Simulation summary

compound, symmetry, system, functional, result
cubic ordered LuSe0.25S0.75, Pm-3m, -, r2SCAN, volume 20 Å³ per atom
hexagonal YAgSn(10-10) slab, P63mc, t_film = 16.2 Å, PBEsol, surface energy 1.4 J/m²
Mn, Cmcm, "neutral Mn vacancy (11-fold site), 24-atom cell, from the pure elements", PBEsol, formation energy 2.4 eV
trigonal CoAu3Al6(11-20) slab, P3m1, t_film = 6.3 Å, PBEsol, work function 4.7 eV